Si-Si bond cleavage in SiH(SiH3)2-SiH3 (a cluster model of silicon) by OH⁻ in aqueous solution (6 additional explicit water molecules, 1 M etchant, associative mechanism) was studied in ωB97M-V/SMD//B3LYP-D4 (remark: this method missed its lab check), where its Gibbs energy change ΔG for forming the prereaction complex from the separated reactants at 25 °C equals 28.9 kJ mol⁻¹, its G(TS1) − G(separated reactants) for Si–O formation at 25 °C equals 48.4 kJ mol⁻¹, its free-energy difference at 25 °C (first intermediate, an adduct, minus separated reactants) equals 29.5 kJ mol⁻¹, its ΔG(separated reactants → TS2) for Si–Si bond cleavage at 25 °C equals 59.4 kJ mol⁻¹, its Gibbs free energy change at 25 °C from the separated reactants to the second intermediate, with the bond broken and a new group bonded to the central atom equals 45.1 kJ mol⁻¹ and its ΔG(TS3, H transfer) vs. separated reactants at 25 °C equals 46.1 kJ mol⁻¹. Within RPBE on rescaled r²SCAN geometries, a freestanding 1.19 nm thick membrane with (110) surface orientation, made of cubic ScAl (space group Pm-3m) (5-atomic-layer-thick film) (remark: not checked against measurements) is found to have an excess energy with respect to bulk at 0 K of 0.241 eV per atom and a surface excess energy based on nominal area at 0 K of 1.17 J m-2. Within r2SCAN, an In atom (with a share of the trapped electrons; neighbours O at 2.07, 2.10, 2.11 and 2.54 Å; nearest metal Ga at 2.67 Å; 1.87 Å from the defect) at an O vacancy holding one H (charge -1; as H on metal; the missing O was bonded to 3 In and 1 Ga; nearest metals Ga at 1.7 Å, In at 1.9 Å, In at 2.4 Å, In at 2.5 Å and In at 3.6 Å) in a-InGaO (In:Ga = 3:1) (remark: not checked against measurements; a learned potential made the glass; it may ionize in a larger cell; metals trap two of the electrons, and in HSE06 such forms are almost never as stable as charge +1; without the cell's charged background, about 0.2 eV higher per unit of positive charge; with the core hole its sign may differ) is found to have an In 1s binding energy shift without final-state effects, relative to the In average in the defect-free film of 0.05 eV and a ΔEB(In 1s, initial state) with respect to the same site in the defect-free cell of 0.11 eV. Within HSE06 on r²SCAN geometries, an O atom (bonded to 3 In and 1 Zn; 3.34 Å from the defect) at an O vacancy with one H 2.6 Å away (charge -1; as H on metal; the missing O was bonded to 3 In; the metals nearest to the vacant site are In at 1.5 Å, In at 2.0 Å, In at 2.3 Å, Ga at 3.1 Å and Zn at 3.2 Å) in a-InGaZnO (In:Ga:Zn = 2:3:1) (remark: such values missed their lab check; a learned potential made the glass; metals trap two of the electrons, and in HSE06 such forms are almost never as stable as charge +1) is found to have an electric quadrupole coupling constant C_Q of the O-17 nucleus of -2.47 MHz. A C atom (in C2H6N; bonded to 2 H and N, and to N of the surface) of reacted Sn(NMe2)4 (split into C4H12N2Sn (on Al and N), C2H6N (on Al and N) and C2H6N (on Al)) on clean (10-10) surface of AlN (surface coverage 0.59 nm⁻²) was studied in r²SCAN+rVV10 (remark: other products may be lower), where its interatomic distance between bonded C and H atoms equals 1.10 angstrom, its interatomic distance between bonded C and N atoms equals 1.50 angstrom, its interatomic distance of the C-N bond (adsorbate to substrate) equals 1.48 angstrom and its height h above the top non-H atom of the adsorbate-free slab equals 1.4 angstrom. Within DD-r²SCAN, the (Sn_{In}–N_{O}) defect complex in monoclinic InGaZnO4 (space group P2/m) (ordered cations, In-site coordination 6 O (2.19 Å mean) and O-site coordination 3 In + 1 Zn (2.12 Å mean), magnetic moment 2 μB at charge +2 and 1 μB at charge +1, metastable structure in charge state +1) (remark: one charge is never the lowest (negative U); the pair isn't bound at some charges; from an extrapolated curve; such barriers missed their lab check, and real ones can be far lower) is found to have an electron capture barrier Eb (classical, CCD, initial charge state q = +2) of 0.68 eV and a classical hole-capture energy barrier from the crossing of the configuration-coordinate curves, initial charge +1 of 0.00 eV. Within r²SCAN ΔSCF on r²SCAN+rVV10 geometries, a surface Ta atom (bonded to 10 Ta, and to F of the adsorbate; 0.1 Å above the adsorbate-free surface's top heavy atom; one of 2 alike) beside reacted HF (split into F (on Ta) and H (on Ta)) on Ta(110) (clean surface) (surface coverage 0.81 nm⁻²) (remark: its lab check passed, but had no case like this; other products may be lower) is found to have an EB(Ta 4f7/2) (EF = 0, calibrated to one experimental line) of 22.22 eV, a binding energy offset of the tantalum 4f7/2 photoemission peak from the substrate's own peak of 0.66 eV, a ΔBE_initial(Ta 4f7/2) vs. substrate peak of 0.80 eV and a relaxation contribution to the Ta 4f7/2 chemical shift with respect to the substrate peak of -0.14 eV. C54-type TiSi2(001), clean and reconstructed, after S adsorption at 0.6 nm⁻² (surface unit cell of 1.57 nm²) was studied in r²SCAN+rVV10 (remark: a rebuilt layer, which a real surface needn't reach), where its number of broken back bonds per cell equals 1. The recoil ejection of AlF from the surface of initially bare Al(111), then modified (added F: 7.3 per nm²) (kick along the outward normal to the group AlF as a whole with ligands that it shared with its neighbours, which has 7 Al-Al and 1 F-Al bonds to the surface and whose Al lies 4.69 Å below the highest atom, 0.83 nm² cell at 0 K, one trajectory after a recoil of 5.364 eV) was studied in r²SCAN molecular dynamics, where its rise in potential energy 12.7 fs into the simulation equals 0.66 eV, its rise in potential energy 23.1 fs into the simulation equals 1.37 eV, its rise in potential energy 37.01 fs into the simulation equals 2.11 eV, its rise in potential energy 53.89 fs into the simulation equals 2.80 eV, its rise in potential energy 74.13 fs into the simulation equals 3.37 eV and its rise in potential energy 97.78 fs into the simulation equals 3.77 eV. the GaSe-type In2SSe bilayer (upper layer S-In-In-Se, lower layer Se-In-In-S, from the bottom) sliding from AbbA BccB to AbbA CaaC stacking (atomic planes listed from the bottom, A/B/C for anions and a/b/c for cations) was studied in HSE06-D3(BJ) on r²SCAN+rVV10 geometries (remark: not checked against measurements), where its change in the vacuum-to-vacuum electric potential difference, top minus bottom equals -74.1 mV and its half the magnitude of the change in 2D out-of-plane polarization on switching equals 0.328 pC/m. tetragonal Os2Al3 (space group I4/mmm) was studied in PBEsol on rescaled r²SCAN geometries (remark: not checked against measurements), where its ballistic conductance per cross-sectional area of the bulk crystal for [1-1-1] transport at 300 K equals 0.310 ×10¹⁵ S/m². Within PBEsol, niobium atoms randomly occupying ruthenium lattice sites in hexagonal Ru (space group P6_3/mmc) (c = 3.1/100 per lattice site) is found to have a root-mean-square displacement of atoms from their ideal lattice positions of 0.03 angstrom and a maximum principal strain relative to the perfect crystal at equal volume, in any cell, ±2 percentage points of 0.1 %. Within a mean-field microkinetic model on optB88-vdW//rev-vdW-DF2 (worse than guessing on published processes), thermal ALD of Rh on Rh(100) from [RhCl(PF3)2]2, then Al(CH3)3 (doses: 10 Pa for 2 s then 100 Pa for 10 s, with 5 s purges) (remark: this model missed its lab check; saturation is unsure, as dense layers rebuild the surface; no growth of Rh, with solid C favoured; that may be false, as this functional puts deposition too far uphill) is found to have a net Rh deposition per ALD cycle at 100 °C of 0.00 atoms/nm², a net Rh deposition per ALD cycle at 200 °C of 0.00 atoms/nm², a net Rh deposition per ALD cycle at 300 °C of 0.00 atoms/nm² and a net Rh deposition per ALD cycle at 400 °C of 0.00 atoms/nm². Within LDA on r²SCAN+rVV10 geometries, an antipolar Pbca HfO2 (201) slab in vacuum (8 cation layers) (indices for (a, b, c) = (10.0, 5.2, 5.0) Å, 3 H2O(ads) per 74 Å² on each side) (remark: not checked against measurements; sensitive to the arrangement of H) is found to have an unsigned vacuum potential jump ΔV_vac between opposite faces of 0.39 eV. Within r2SCAN, an In atom (bonded to 5 O; to 6 O without the defect; 2.31 Å from the defect) at an O vacancy (charge +2; the missing O was bonded to 2 In and 1 Ga; nearest metals Ga at 2.0 Å, In at 2.3 Å, In at 2.5 Å, Ga at 2.7 Å and In at 3.0 Å) in a-InGaO (In:Ga = 2:1) (remark: not checked against measurements; a learned potential made the glass; without the cell's charged background, about 0.2 eV higher per unit of positive charge; with the core hole its sign may differ) is found to have an In 1s binding energy shift without final-state effects, relative to the In average in the defect-free film of -0.06 eV and a ΔEB(In 1s, initial state) with respect to the same site in the defect-free cell of 0.10 eV. Within PBEsol on HSE06 geometries, the (V_{O}–Mg_{Al}) defect complex in theta-Al2O3 (charge 0, spin 1/2, on the O site with 3 Al at a mean 1.83 Å and the Al site with 6 O at a mean 1.93 Å, about C1 symmetry, nucleus: O with 3 Al at 1.77 to 1.85 Å, 3.42 Å from the atom with the most spin) (remark: this charge is never the stable one) is found to have an isotropic ¹⁷O hyperfine constant A_iso of -16.9 MHz, an A_dip(¹⁷O) (A∥ = A_iso + 2A_dip) of -2.72 MHz, a nuclear quadrupole coupling constant of ¹⁷O of 4.02 MHz and an atomic spin population (Voronoi partitioning) of 0.027 electrons.